Q: What does PBE give for a (010)-oriented surface of orthorhombic WVGe2Si2 in Cmmm (12.0 Å film)?
A: The vacuum work function is 4.45 eV.